Simulation summary

Formula, Symmetry, Functional, Remark, Result
Hf2Ru3Sb2, R3m, HSE06+SOC, -, intrinsic thermopower at 600 K 695 μV K⁻¹; intrinsic thermopower at 900 K 497 μV K⁻¹
inverse perovskite Yb3PbO, -, HSE06+SOC, -, intrinsic thermopower at 300 K -11 μV K⁻¹; intrinsic thermopower at 600 K -27 μV K⁻¹; intrinsic thermopower at 900 K -30 μV K⁻¹
Ca3GaAs3, Pnma, r2SCAN+SOC, "The undoped crystal's own electrons and holes change the coefficient by 10 μV/K or more up to 10¹⁹ per cm³ at 900 K, and the second set's often at heavier doping and lower temperature too. Those values hang on the gap, and on giving electrons and holes the same relaxation time. r2SCAN usually makes a gap too narrow. HSE06 gives these bands a gap of 0.95 eV", undoped thermopower at 300 K with ∇T along c 801 μV K⁻¹
WMoSe4, P-6m2, HSE06+SOC, -, intrinsic Seebeck coefficient along the a axis at 600 K 19 μV K⁻¹
HfGeTe4, Cmc21, HSE06+SOC, -, intrinsic thermopower at 300 K 24 μV K⁻¹; intrinsic thermopower at 600 K -6 μV K⁻¹; intrinsic thermopower at 900 K -4 μV K⁻¹
PbBi4Te7, P-3m1, r2SCAN+SOC, "The undoped crystal's own electrons and holes change the coefficient by 10 μV/K or more up to 10¹⁹ per cm³ at 300 K, up to 10²⁰ at 600 K and up to 10²⁰ at 900 K, and the second set's often at heavier doping and lower temperature too. Those values hang on the gap, and on giving electrons and holes the same relaxation time. r2SCAN usually makes a gap too narrow. HSE06 gives these bands a gap of 0.07 eV", intrinsic thermopower at 300 K 24 μV K⁻¹; intrinsic thermopower at 600 K 23 μV K⁻¹; intrinsic thermopower at 900 K 6 μV K⁻¹
Bi4Te3Se3, R3m, r2SCAN+SOC, "The undoped crystal's own electrons and holes change the coefficient by 10 μV/K or more up to 10¹⁹ per cm³ at 300 K, up to 10²⁰ at 600 K and up to 10²⁰ at 900 K, and the second set's often at heavier doping and lower temperature too. Those values hang on the gap, and on giving electrons and holes the same relaxation time. r2SCAN usually makes a gap too narrow. HSE06 gives these bands a gap of 0.17 eV", intrinsic Seebeck coefficient along the a axis at 300 K 35 μV K⁻¹; intrinsic Seebeck coefficient along the a axis at 600 K 2 μV K⁻¹; intrinsic Seebeck coefficient along the a axis at 900 K -26 μV K⁻¹; undoped thermopower at 300 K with ∇T along c 346 μV K⁻¹; undoped thermopower at 600 K with ∇T along c 312 μV K⁻¹; undoped thermopower at 900 K with ∇T along c 263 μV K⁻¹
alpha-ZrNI, Pmmn, HSE06+SOC, -, intrinsic thermopower at 900 K -106 μV K⁻¹
Ge3As2Se6, R-3m, HSE06+SOC, -, intrinsic thermopower at 300 K 17 μV K⁻¹
Rb2SnAs2, Ibam, HSE06+SOC, -, intrinsic thermopower at 900 K -641 μV K⁻¹
C12H2AgBr2N4, P-1, HSE06+SOC, -, intrinsic thermopower at 300 K -8 μV K⁻¹
KCuS, Pnma, r2SCAN+SOC, -, intrinsic thermopower at 900 K -348 μV K⁻¹
AgPdRhO4, Imma, HSE06+SOC, -, intrinsic Seebeck coefficient along the a axis at 600 K -888 μV K⁻¹; intrinsic Seebeck coefficient along the a axis at 900 K -605 μV K⁻¹; Seebeck coefficient along b at zero doping and T = 600 K -610 μV K⁻¹; Seebeck coefficient along b at zero doping and T = 900 K -378 μV K⁻¹; undoped thermopower at 600 K with ∇T along c -404 μV K⁻¹; undoped thermopower at 900 K with ∇T along c -254 μV K⁻¹
C6H4BrCu2N5, Cc, r2SCAN+SOC, "The undoped crystal's own electrons and holes change the coefficient by 10 μV/K or more up to 10¹⁸ per cm³ at 900 K, and the second set's often at heavier doping and lower temperature too. Those values hang on the gap, and on giving electrons and holes the same relaxation time. r2SCAN usually makes a gap too narrow", intrinsic Seebeck coefficient along the least conductive principal axis at 600 K 318 μV K⁻¹
KNdTe2, R-3m, r2SCAN+SOC, -, intrinsic Seebeck coefficient along the a axis at 600 K 46 μV K⁻¹
Sr3BN3, P4/mmm, HSE06+SOC, -, intrinsic Seebeck coefficient along the a axis at 600 K -59 μV K⁻¹; undoped thermopower at 600 K with ∇T along c -1194 μV K⁻¹
BaCuP, P63/mmc, HSE06+SOC, -, intrinsic thermopower at 300 K 9 μV K⁻¹
SrGaSbO, P63mc, r2SCAN+SOC, -, intrinsic Seebeck coefficient along the a axis at 600 K 36 μV K⁻¹
2H-MoS2, P63/mmc, r2SCAN+SOC, "The undoped crystal's own electrons and holes change the coefficient by 10 μV/K or more up to 10¹⁸ per cm³ at 900 K, and the second set's often at heavier doping and lower temperature too. Those values hang on the gap, and on giving electrons and holes the same relaxation time. r2SCAN usually makes a gap too narrow. HSE06 gives these bands a gap of 1.46 eV", intrinsic thermopower at 600 K -94 μV K⁻¹
TlHgAsS3, Cmce, HSE06+SOC, -, intrinsic thermopower at 900 K -576 μV K⁻¹
Ge3Si13, P1, HSE06+SOC, -, intrinsic thermopower at 900 K -23 μV K⁻¹
Zr2N2Se, P63/mmc, HSE06+SOC, -, intrinsic Seebeck coefficient along the a axis at 600 K -285 μV K⁻¹; intrinsic Seebeck coefficient along the a axis at 900 K -213 μV K⁻¹; undoped thermopower at 600 K with ∇T along c 25 μV K⁻¹; undoped thermopower at 900 K with ∇T along c -75 μV K⁻¹
PbSb2Te4, R-3m, r2SCAN+SOC, "The undoped crystal's own electrons and holes change the coefficient by 10 μV/K or more up to 10¹⁸ per cm³ at 300 K, up to 10¹⁹ at 600 K and up to 10²⁰ at 900 K, and the second set's often at heavier doping and lower temperature too. Those values hang on the gap, and on giving electrons and holes the same relaxation time. r2SCAN can close a real gap. HSE06 gives these bands a gap of 0.12 eV", intrinsic Seebeck coefficient along the a axis at 600 K -5 μV K⁻¹; intrinsic Seebeck coefficient along the a axis at 900 K -2 μV K⁻¹
AgCuHgSiS4, I-4, HSE06+SOC, -, intrinsic thermopower at 900 K -565 μV K⁻¹